First-principles data

hexagonal Y₃PdIn₂Al₃(101̄0) (P6̄2m) (slab thickness = 18.5 Å) was studied in PBEsol, where its electron work function equals 3.5 eV. tetragonal VMoRu(100) (P4/nmm) (slab thickness = 12.1 Å) was studied in PBEsol, where its electron work function equals 4.0 eV. Within r2SCAN+SOC, cubic TiTaMoRh(110) (F4̄3m) (slab thickness = 4.4 Å) is found to have an electron work function of 4.4 eV. Within HSE06, the (100) surface of WCo2Pt (I-4m2) (7.3 Å film) is found to have an electron work function of 4.7 eV. Within PBEsol, Nb replacing vanadium in a sheet of VSe₅ (1 in every 6 substituted) (remark: doubtful) is found to have an electron work function of 4.5 eV. The (110) surface of Ca4Au5In (P4/mmm) (5.0 Å film) was studied in r2SCAN+SOC, where its electron work function equals 3.0 eV. Within HSE06, the (100) surface of Ti6RhCu (I4/mmm) (8.5 Å film) is found to have an electron work function of 4.0 eV. tetragonal RuPt₅(101) (P4/mmm) (slab thickness = 8.0 Å) was studied in r2SCAN, where its electron work function equals 5.4 eV. Within r2SCAN+SOC, the (110) surface of AgInSn2 (P4/mmm) (11.7 Å film) is found to have an electron work function of 4.2 eV. Within PBEsol, rhombohedral BaSrIrGa(112̄0) (R3m) (slab thickness = 8.7 Å) is found to have an electron work function of 2.9 eV. Within HSE06, monoclinic In₄Sn₅(010) (C2/m) (slab thickness = 7.2 Å) is found to have an electron work function of 4.0 eV. Within PBEsol, orthorhombic TaPt₅(100) (Cmmm) (slab thickness = 9.8 Å) is found to have an electron work function of 5.2 eV. A (010) film of NbW2Mo (about 9 Å thick (on the ordered crystal's own axes), with Ta for the outermost Mo) was studied in PBEsol, where its electron work function equals 4.8 eV. Within PBEsol, monoclinic CrRu₂(001) (C2/m) (slab thickness = 6.0 Å) is found to have an electron work function of 5.0 eV. The (311) surface of Pd3In (Pm-3m) (7.2 Å film) was studied in vdW-DF-C09, where its electron work function equals 4.6 eV. Within r2SCAN+D3(BJ), the (010) surface of GaAlAsSb (Cm) (10.6 Å film) is found to have an electron work function of 4.4 eV.